C7H5NO5Sr in P-1, triclinic by r2SCAN+rVV10 -> quadrupole coupling size (N) 4.47 MHz, highest NQR line (N) 3.66 MHz
MgPd7Sb2 in I4/mmm, tetragonal by r2SCAN -> quadrupole coupling size (Sb) 104 MHz, highest NQR line (Sb) 31.3 MHz